hexagonal Cs₂F₆FeNa
functional: r2SCAN+U
theoretical minimum direct band gap: 3.87 eV

orthorhombic zirconium titanate (ZrTiO₄) in P2₁2₁2, Feᵢ defect
functional: r2SCAN, against HSE06's band edges
trap depth of the deepest defect level, relative to the nearest band edge: 1.93 eV

rhombohedral Gd₅N in R3̄m
functional: r2SCAN+rVV10
magnetic moment: 1.49 μ_B/atom

hexagonal I₆NbO₄Pr₃ in P6₃/m, (101̄0) surface plane
functional: r2SCAN+rVV10
remark: 4f levels left out
electron affinity E_ea calculated with a semilocal XC functional: 4.99 eV
E_vac − E_VBM (semilocal DFT): 6.41 eV

hexagonal AgO₂Sc in P6₃/mmc, (202̄1) surface plane
functional: r²SCAN
remark: may be polar
surface energy γ: 1.12 J/m²

tetragonal Au₂Bi₂Tl in P4/nmm
functional: r2SCAN+rVV10
theoretical band gap: 0.00 eV

tetragonal K₂SiTe₄Zn in I4̄2m, (100) surface plane
functional: r²SCAN
surface energy γ: 0.22 J/m²

orthorhombic HfS₄Sc₂ in Cmmm
functional: r2SCAN+rVV10
incompressibility: 83 GPa

trigonal CGa₂Ti₆ in P3̄m1
functional: r²SCAN
density ρ: 5.37 g cm⁻³
E_hull (compound itself excluded from the hull): 44 meV/atom
crystal binding energy relative to isolated atoms: 5.13 eV/atom
density of states at the Fermi level: 0.75 per eV per atom

monoclinic InSb₂Se₃ in C2/m
functional: r2SCAN+rVV10
formation energy per atom: -0.26 eV/atom

tetragonal PdSb₃Zr₂ in P4̄m2
functional: r²SCAN
formation energy per atom: -0.67 eV/atom

rhombohedral Ge₆InSe₈ in R3̄, (0001) surface plane
functional: RPBE
RPBE-calculated hydrogen adsorption energy ΔE_H*: -0.13 eV
energy of adsorption of OH (GGA-RPBE): 0.01 eV
H adsorption energy minus OH adsorption energy (RPBE): -0.14 eV

hexagonal GaN₃Zr₄ in P6₃/mmc, Cdᵢ defect
functional: r²SCAN
remark: with one Ga atom pushed out of its site, with the framework broken
single-atom cadmium binding energy in the host: -0.83 eV

orthorhombic Ga₂Ru in Fddd
functional: r²SCAN
minimum site-exchange energy of two unlike atoms: 4.21 eV

cubic B₆Co₂₁Ge₂ in Fm3̄m
functional: r²SCAN
theoretical band gap: 0.00 eV

orthorhombic Cu₂Hg₃S₄ in Pbcn
functional: r2SCAN+rVV10
formation energy per atom: -0.11 eV/atom

gamma-brass Ni₂Zn₁₁
functional: r²SCAN
modulus of elasticity in shear: 55 GPa
Young's modulus: 142 GPa

rhombohedral Mn₃O₈Sr₂ in R3̄m
functional: r²SCAN
remark: with most of the surface rearranged
elongation of the Wulff shape: 1.16
particle flatness (Wulff model): 1
surface area fraction of the dominant form on the equilibrium crystal shape: 51 %
average surface energy γ_avg of the Wulff particle: 0.884 J/m²
nanoparticle formation energy (size 5 nm): -2.306 eV/atom
equilibrium morphology sphericity: 0.92

hexagonal Bi₂Sc₆Tc in P6̄2m
functional: r²SCAN
incompressibility: 73 GPa

cubic OsV₂W in Fm3̄m
functional: r²SCAN
incompressibility: 291 GPa

Mo2Te3Se in P63/mmc
functional: DD-RSH-CAM with spin-orbit coupling
theoretical band gap: 1.11 eV

cubic AsPd₆Sr₂ in Fm3̄m
functional: r²SCAN
density ρ: 8.53 g cm⁻³
E_hull (compound itself excluded from the hull): 7 meV/atom
crystal binding energy relative to isolated atoms: 4.11 eV/atom
density of states at the Fermi level: 0.68 per eV per atom

orthorhombic AlBaGaS₄ in Fddd
functional: r2SCAN+rVV10
formation energy per atom: -1.57 eV/atom

tetragonal Co₆Fe in I4/mmm, (110) surface plane
functional: r²SCAN
surface energy γ: 2.51 J/m²